Calculated properties

| compound | space group | system | method | remark | result |
|---|---|---|---|---|---|
| orthorhombic Te<sub>2</sub>SO<sub>7</sub> | Pmn2<sub>1</sub> | C dopant on an O site, site 2a: 0 0.36 0.78 | r2SCAN+rVV10 with HSE06 band edges | The perfect crystal gains by a distortion that a defect or a carrier set off in another calculation, so it is probably unstable at 0 K, and these numbers are for the undistorted form | N<sub>unpaired</sub> (q = +2) 0.00; N<sub>unpaired</sub> (q = +1) 1; N<sub>unpaired</sub> (q = 0) 0.00; N<sub>unpaired</sub> (q = -1) 1; N<sub>unpaired</sub> (q = -2) 0.00 |
| theta-CuAl2 | I4/mcm | Al and Cu on each other's sites, charge: 0 | DFT (r2SCAN) | - | E<sub>f</sub> (close antisite pair) 1.19 eV |
| tetragonal ScMg<sub>2</sub>Rh | I4/mmm | (103) slab, Sc termination above Mg and Rh | DFT (r2SCAN) | - | electron work function 3.16 eV |
| β-silicon nitride | - | P dopant on a Si site paired with a C dopant on a Si site | hybrid DFT (HSE06) | - | (+/0) CTL above the VBM 3.06 eV; donor ionization energy (+/0) 2.71 eV; acceptor ionization energy (0/−) 3.82 eV; (0/−) CTL below the CBM 1.96 eV; (−/3−) CTL above the VBM 4.58 eV; (−/3−) CTL below the CBM 1.20 eV |
| monoclinic hafnium oxide | P2<sub>1</sub>/c | Ti dopant on a Hf site paired with a C dopant on an O site | hybrid DFT (HSE06) | some electrons of C_O–Ti_Hf(-3) may be the host's own | net spin magnetic moment m<sub>s</sub> at defect charge -3 1 Bohr magnetons |
| LaLu<sub>x</sub>Sc<sub>1−x</sub>O<sub>3</sub> (x = 0.625) | Pnma | randomly mixed alloy | hybrid DFT (HSE06) | - | theoretical band-gap energy (incl. SOC) 5.78 eV; theoretical band-gap bowing 0.71 eV; bowing parameter with spin-orbit coupling 1.08 eV |
| CaTi5O11 | Pnma | (110) surface, ending in O over half a plane of Ti, 3 O, Ti, O, CaO2, Ti, half a plane of Ti, O, 2 O, Ti and O | DFT (r2SCAN) | - | change in distance of the outermost O atoms from the slab midplane on relaxation -0.10 Å |
| orthorhombic La<sub>2</sub>PtCu | Pmc2<sub>1</sub> | (010) slab, a half layer of LaCu termination above LaPt | DFT (r2SCAN) | - | electron work function 2.70 eV |